Computed values

[HSE06+D3(BJ)] TaMo3Se6Te2 (P1), Br_Te (next to 1 Mo and 2 Ta), 1 of 4 replaced: density of states within about 0.4 eV of the Fermi level = 0.176 states/eV per atom